First-principles data

Formula  Space group  Method  Result
Mg2Ni5GeB2  P4/mbm  r²SCAN  Re(ε) at 633 nm -2.8; ε″(633 nm) 16
V2Ni9Ga  P4/mmm  r²SCAN  formation energy per atom -0.24 eV/atom